First-principles data

Task: estimate the EAM (force field) result for WAu5 (space group P-62m).
Answer: bulk modulus B 162 GPa

Task: estimate the BEEF-vdW result for MgHfNi4 (space group #216).
Answer: bulk modulus B 150 GPa

Task: estimate the DFT-LDA result for Pb5SnSe3S3 (space group #123).
Answer: bulk modulus B 62 GPa

Q: What does GFN1-xTB (tight binding) give for Ga4SbP3 (space group P63mc)?
A: The bulk modulus B is 66 GPa.

Q: What does PET-OMat-S (machine-learned potential) give for NbIr (space group Pnma)?
A: The bulk modulus B is 239 GPa.
When NbIr (CuAu type, P4/mmm) is measured, the bulk modulus is 301 GPa.

Task: estimate the MACE-MPA-0 (machine-learned potential) result for NpGa2 (space group Fd-3m).
Answer: bulk modulus B 92 GPa

Q: What does GGA-PBEsol give for CsRb2Ag3BiSb (space group #160)?
A: The bulk modulus B is 19 GPa.

Task: estimate the N12 result for BeCu3Te4 (space group #215).
Answer: bulk modulus B 58 GPa

Q: What does PET-OMAD-S (machine-learned potential) give for Be2Sn2P3Sb (space group C2)?
A: The bulk modulus B is 68 GPa.

Task: estimate the GGA-PBEsol result for ZrCo2Sb (space group #194).
Answer: bulk modulus B 180 GPa

Task: estimate the MACE-MPA-0 (machine-learned potential) result for PtAuS2 (space group P2/m).
Answer: bulk modulus B 77 GPa

Task: estimate the GGA-PBEsol result for LuZnPO (space group R-3m).
Answer: bulk modulus B 114 GPa

Q: What does PET-OMat-S (machine-learned potential) give for Sr4BaS5 (space group I4/mmm)?
A: The bulk modulus B is 46 GPa.

Task: estimate the PET-OMat-S+D3(BJ) (machine-learned potential) result for MgMn4SeTe4 (space group R3m).
Answer: bulk modulus B 35 GPa

Q: What does HSE12s give for ordered AuAl0.5Ga0.5O2 (space group #166)?
A: The bulk modulus B is 194 GPa.

Task: estimate the r²SCAN result for cobalt monogermanide (space group #191).
Answer: bulk modulus B 178 GPa

Task: estimate the PET-OMat-S (machine-learned potential) result for V4Co5Bi5 (space group #82).
Answer: bulk modulus B 96 GPa

Q: What does PET-OMat-S (machine-learned potential) give for TiZrNbN2 (space group #160)?
A: The bulk modulus B is 213 GPa.

Task: estimate the PET-OMat-S (machine-learned potential) result for NiCuGaAl (space group F-43m).
Answer: bulk modulus B 135 GPa

Q: What does r²SCAN give for Gd2Ag2In (space group #127) (fixed Gd2Ni2In cell)?
A: The bulk modulus B is 153 GPa.

Q: What does SevenNet-0 (machine-learned potential) give for SrTl2Se2O8 (space group #166)?
A: The bulk modulus B is 14 GPa.

Q: What does r2SCAN+rVV10 give for MoSeTe (space group #156)?
A: The bulk modulus B is 43 GPa.

Q: What does PET-MAD-S 1.6 (machine-learned potential) give for ordered Ga0.5In0.5S (space group #166)?
A: The bulk modulus B is 56 GPa.

Task: estimate the SevenNet-0 (machine-learned potential) result for VNi5 (space group #65).
Answer: bulk modulus B 194 GPa

Task: estimate the PET-OMat-S (machine-learned potential) result for MnFe3Co (space group I4mm).
Answer: bulk modulus B 134 GPa

Task: estimate the MACE-MPA-0 (machine-learned potential) result for MnFe4 (space group C2/m).
Answer: bulk modulus B 131 GPa

Task: estimate the PET-OMat-S (machine-learned potential) result for Sr2AgAl (space group #11) (remark: doubtful: it relaxed to a cell whose proportions differ from the given one's by over 8%).
Answer: bulk modulus B 27 GPa

Q: What does MACE-MPA-0 (machine-learned potential) give for FeCo2Al3 (space group I4/mmm) (I4/mmm order with 67% unlike pairs)?
A: The bulk modulus B is 185 GPa.

Q: What does HSE give for TiTa (space group Pmmn)?
A: The bulk modulus B is 159 GPa.

Q: What does GGA-PBEsol give for HfNi2Zn (space group P4/mmm)?
A: The bulk modulus B is 161 GPa.

Q: What does PET-MAD-S 1.6+D3(BJ) (machine-learned potential) give for ordered Mg0.25Zn0.75Se0.25Te0.75 (space group #160) (fixed MgCd3SeTe3 cell)?
A: The bulk modulus B is 23 GPa.

Q: What does SevenNet-0 (machine-learned potential) give for In5P2BiSb2 (space group #160)?
A: The bulk modulus B is 37 GPa.